DFT results

According to PBEsol with a finer k-mesh on r2SCAN+rVV10 geometries, a P42/nmc-phase Hf0.5Zr0.5O2(100) slab between two Ti-terminated TiN(111) contacts held at the same potential (8 cation planes thick, ordered alloy, clamped to the polar phase's lattice, pseudocubic indices, fourfold axis in the plane along the polar phase's long axis, rock-salt TiN strained to fit the film, abrupt single-domain model) (remark: not checked against measurements; the reference film became distorted at an interface) has a total energy of the capacitor minus that of its polar-film counterpart of 32 meV per formula unit.
According to LDA on r2SCAN+rVV10 geometries, a Hf0.5Zr0.5O2(100) thin-film capacitor (tetragonal P42/nmc phase, Mo(110) electrodes, short-circuited) (8 cation planes thick, ordered alloy, clamped to the polar phase's lattice, pseudocubic indices, fourfold axis in the plane along the polar phase's long axis, bcc Mo strained to fit the film, abrupt single-domain model) (remark: not checked against measurements) has a total energy of the capacitor minus that of its polar-film counterpart of 37 meV per formula unit and a part of the energy relative to the polar capacitor that comes from the two interfaces and the field of -0.20 J/m².
According to spin-polarized r2SCAN+rVV10 on geometries relaxed without spin, a shorted capacitor of monoclinic (P21/c) ZrO2 (001) between Ti-ended TiN(111) electrodes (8 cation planes thick, clamped to the polar phase's lattice, twofold axis a along the polar phase's long axis, rock-salt TiN strained to fit the film, abrupt single-domain model) (remark: not checked against measurements) has a total energy of the capacitor minus that of its polar-film counterpart of 2 meV per formula unit.
At the r2SCAN+rVV10 level, a P42/nmc-phase Hf0.5Zr0.5O2(100) slab between two Si-terminated CoSi2(001) contacts held at the same potential (8 cation planes thick, ordered alloy, clamped to the polar phase's lattice, pseudocubic indices, fourfold axis in the plane along the polar phase's long axis, fluorite-type CoSi2 strained to fit the film, abrupt single-domain model) (remark: not checked against measurements; the electrode is strained by up to 5.1%; the film didn't stay uniform, so its phase and any polarization are only the starting ones) shows a total energy of the capacitor minus that of its polar-film counterpart of 39 meV per formula unit.
According to spin-polarized r2SCAN+rVV10 on geometries relaxed without spin, a P42/nmc-phase HfO2(100) slab between two Ti-terminated TiN(111) contacts held at the same potential (8 cation planes thick, clamped to the polar phase's lattice, pseudocubic indices, fourfold axis in the plane along the polar phase's long axis, rock-salt TiN strained to fit the film, abrupt single-domain model) (remark: not checked against measurements) has a total energy of the capacitor minus that of its polar-film counterpart of 50 meV per formula unit.